* O1 Se4 Sn1 Sr3 (#29): DFT (r2SCAN) heat of formation -1.91 eV per atom
* Ni2TaGa (Fm-3m): DFT (r2SCAN) heat of formation -0.37 eV per atom
* silicon(IV) oxide (SiO₂) (#217): r²SCAN0 heat of formation -3.09 eV per atom [experimental value: SiO2 (tridymite): formation enthalpy -217.1 kcal/mol]
* C1 Hf2 O2 (#164): r²SCAN+rVV10 heat of formation -2.61 eV per atom